- Cu (Fm-3m, #225), palladium as a solute on the (100) face, surface: vicinal (9 -1 1), unreconstructed, step direction: [011], terrace width: 11.4 Å, coverage: 1 Pd per 7.6 Å of step, site: step-attached adatom: DFT (PBEsol) z − z(unrelaxed step edge) -0.03 angstrom, lateral distance from the unrelaxed step edge (positive towards the lower terrace) 2.48 angstrom, shortest palladium-copper distance 2.48 angstrom